Simulation summary

crystal; symmetry; theory; remark; result
Ca2CoPt3; #166; hybrid DFT (HSE06); not the ground state; "DOS near E_F (about ±0.2 eV) 0.373 states/eV per atom; spin polarization near the Fermi level 7.73 %; shear modulus (VRH average) 53.71 GPa; isotropic Young's modulus in the Voigt–Reuss–Hill (VRH) scheme 140.1 GPa; elastic tensor component C11 207.4 GPa; elastic tensor component C12 91.23 GPa"
PdAl3; #11; OFR2; -; DOS near E_F (about ±0.2 eV) 0.317 states/eV per atom